Computed values

| Formula | Symmetry | Functional | Remark | B_0 [GPa] | experiment |
|---|---|---|---|---|---|
| YSbSe | #139 | r²SCAN | - | 74 | - |
| KHI2 | I4/mcm | HSE06 | - | 9 | - |
| manganese palladium bismuth antimonide (Mn4Pd4BiSb3) | #215 | PBEsol | - | 106 | - |
| In4NP2As | Cm | GFN1-xTB (tight binding) | - | 62 | - |
| Sb2S2Se | #166 | optB86b-vdW | - | 37 | - |
| Sc-In-Cd-Al compound ScInCdAl | #47 | PET-MAD-S 1.6 (machine-learned potential) | - | 70 | - |
| Ca-Sc-Cu-Ga compound CaScCu2Ga2 | #164 | HSE06 | - | 65 | - |
| GaIn2AsSb2 | #156 | PBEsol | - | 49 | - |
| lanthanum tantalum niobium selenide (La2TaNbSe8) | #5 | PBEsol | - | 62 | - |
| yttrium aluminum oxide (YAlO3) | #11 | MACE-MPA-0 (machine-learned potential) | - | 133 | YAlO3 (Pnma): bulk modulus 200.4 GPa |
| Ti-Rh-Pt compound Ti3Rh2Pt | #123 | PBEsol | - | 210 | - |
| potassium nitride (KN3) | #166 | PET-OMAD-S (machine-learned potential) | - | 17 | KN3 (I4/mcm): bulk modulus 18.6 GPa |
| Ca3SnGe2Te6 | P1 | PET-MAD-S 1.6 (machine-learned potential) | - | 34 | - |
| PbLaO2Cl | #11 | SevenNet-0+D3(BJ) (machine-learned potential) | - | 39 | - |
| Y3Se2SF3 | #155 | PBEsol | - | 103 | - |
| Zn2MgS2Se | #119 | LDA | - | 76 | - |
| Pt4AgTiCu4 | Pmmm | MACE-MPA-0 (machine-learned potential) | - | 160 | - |
| strontium titanium hafnium oxide (Sr3Ti2HfO9) | #164 | PBEsol | - | 178 | - |
| Cd2Zn4SOTe4 | C2 | PBEsol | - | 57 | - |
| La-Rh-Pt compound LaRhPt | #74 | MACE-MPA-0 (machine-learned potential) | - | 137 | - |
| magnesium thorium bromide (MgThBr6) | #162 | HSE06+D3(BJ) | - | 14 | - |
| barium lanthanum zirconium oxide (BaLaZr2O6) | #123 | MACE-MPA-0 (machine-learned potential) | - | 158 | - |
| Sn3SiO8 | #148 | PBEsol | - | 234 | - |
| Ti4WNi3 | P4/mmm | EAM (force field) | doubtful: it relaxed to a cell whose proportions differ from the given one's by over 8% | 144 | - |
| barium strontium calcium fluoride (Ba3SrCa2F6) | #12 | SevenNet-l3i5 (machine-learned potential) | doubtful: it relaxed to a cell whose proportions differ from the given one's by over 8% | 38 | - |
| PtAsTe | Pmn21 | MACE-MPA-0 (machine-learned potential) | - | 98 | - |
| Cd2MgS2Te | #156 | PBEsol | - | 51 | - |
| Nb-W compound Nb3W5 | #5 | PBEsol | - | 268 | - |
| B3N2P | #119 | vdW-DF3-opt1 | - | 267 | - |
| Cd6STe5 | P-3m1 | MACE-MPA-0 (machine-learned potential) | - | 45 | - |
| copper silver gallium bromide (CuAgGa2Br8) | #5 | HSE06 | - | 6 | - |
| Co4Pt | Immm | PBEsol | - | 245 | - |